Computed values

According to DFT (r2SCAN), SnOsSe [Pmn21] (no spin) has a density of 10.90 g/cm³ and a cohesive energy of 4.73 eV/atom. According to DFT-PBE, Na5LiO3 [P2/c] has a density of 2.22 g/cm³, an energy above competing phases of 36 meV/atom and a cohesive energy of 3.09 eV/atom. According to DFT (r2SCAN), AlIr<sub>2</sub>Lu [Fm-3m, #225] has a density of 15.23 g/cm³, a cohesive energy of 6.46 eV/atom and a states at Fermi level of 0.06 per eV per atom. According to DFT (r2SCAN), Ca<sub>3</sub>Mn<sub>3</sub>O<sub>12</sub>Sr<sub>2</sub> [I4mm, #107] has a density of 4.37 g/cm³, an energy above competing phases of 144 meV/atom and a cohesive energy of 5.17 eV/atom. At the r²SCAN+rVV10 level, As<sub>2</sub>FeRbZn [P4<sub>2</sub>/mmc, #131] shows a density of 5.10 g/cm³, an energy above competing phases of -24 meV/atom and a cohesive energy of 3.14 eV/atom. According to DFT-PBE, AuDyInPt [P4<sub>2</sub>/mmc, #131] has a density of 13.52 g/cm³ and a states at Fermi level of 0.47 per eV per atom. According to DFT (r2SCAN), Ce<sub>2</sub>Ge<sub>5</sub>Pt<sub>3</sub> [Ibam, #72] has a density of 10.57 g/cm³, an energy above competing phases of 1 meV/atom and a cohesive energy of 5.33 eV/atom. According to DFT-PBE, tetragonal ErIr₂Si₂ [P4/nmm] has a density of 12.12 g/cm³, an energy above competing phases of 24 meV/atom and a states at Fermi level of 0.46 per eV per atom. At the DFT (r2SCAN) level, GaLiNi<sub>2</sub> [Fm-3m, #225] shows a density of 7.23 g/cm³, a cohesive energy of 3.74 eV/atom and a states at Fermi level of 0.34 per eV per atom. At the DFT (r2SCAN) level, Cd<sub>2</sub>P<sub>3</sub>Rb [Imm2, #44] shows a density of 4.46 g/cm³, an energy above competing phases of 176 meV/atom, a cohesive energy of 2.36 eV/atom and a states at Fermi level of 0.12 per eV per atom. According to DFT (r2SCAN), CuHTi [P4/nmm, #129] has a density of 6.11 g/cm³, an energy above competing phases of 41 meV/atom, a cohesive energy of 3.93 eV/atom and a states at Fermi level of 0.41 per eV per atom. At the DFT (r2SCAN) level, CHf<sub>5</sub>Sn<sub>3</sub> [P6<sub>3</sub>/mcm, #193] shows a density of 11.96 g/cm³, an energy above competing phases of -2 meV/atom, a cohesive energy of 6.08 eV/atom and a states at Fermi level of 0.56 per eV per atom. According to r²SCAN+rVV10, As<sub>4</sub>Cs<sub>2</sub>Mn<sub>7</sub>Te<sub>2</sub> [Cmm2, #35] has a density of 5.18 g/cm³, an energy above competing phases of 11 meV/atom and a cohesive energy of 3.52 eV/atom. At the DFT-PBE level, In<sub>2</sub>S<sub>4</sub>Sr [Cccm, #66] shows a density of 3.93 g/cm³, an energy above competing phases of 15 meV/atom and a cohesive energy of 3.69 eV/atom. At the DFT (r2SCAN) level, AgLu<sub>3</sub>N [Pm-3m, #221] shows a density of 10.76 g/cm³, a cohesive energy of 5.00 eV/atom and a states at Fermi level of 0.47 per eV per atom. At the r²SCAN+rVV10 level, Cl<sub>2</sub>TeTh [Cmc2<sub>1</sub>, #36] shows a density of 5.88 g/cm³, an energy above competing phases of 69 meV/atom and a cohesive energy of 4.95 eV/atom. At the DFT (r2SCAN) level, InZr<sub>2</sub> [P6<sub>3</sub>/mmc, #194] shows a density of 7.35 g/cm³, an energy above competing phases of 9 meV/atom, a cohesive energy of 4.93 eV/atom and a states at Fermi level of 1.06 per eV per atom. According to DFT (LDA), Sn2P2S6 [Pc] has a density of 3.53 g/cm³. When it is measured, the density is 3.54 g/cm³ (298 K). According to DFT-PBE, Pb<sub>2</sub>Rb<sub>2</sub>S<sub>3</sub> [C2/c, #15] has a density of 3.84 g/cm³ and a cohesive energy of 3.19 eV/atom. According to DFT (r2SCAN), Na<sub>5</sub>O<sub>8</sub>V<sub>3</sub> [F222, #22] has a density of 3.89 g/cm³, an energy above competing phases of 97 meV/atom and a cohesive energy of 4.91 eV/atom. According to r²SCAN+rVV10, PRhS [P2<sub>1</sub>3, #198] has a density of 6.11 g/cm³, an energy above competing phases of 16 meV/atom and a cohesive energy of 5.02 eV/atom. As measured, PRhS (pyrite type) has a density of 6.14 g/cm³ (298 K, X-ray density). According to DFT (r2SCAN), AsCa<sub>2</sub>LaO<sub>6</sub> [Cmc2<sub>1</sub>, #36] has a density of 4.40 g/cm³ and a cohesive energy of 5.68 eV/atom. According to DFT-PBE, Ni3Te2 [P21/m] has a density of 8.08 g/cm³, an energy above competing phases of -14 meV/atom, a cohesive energy of 3.98 eV/atom and a states at Fermi level of 0.86 per eV per atom. At the DFT (r2SCAN) level, Cs2VAs2 [Ibam] shows a density of 4.25 g/cm³ and a cohesive energy of 3.03 eV/atom.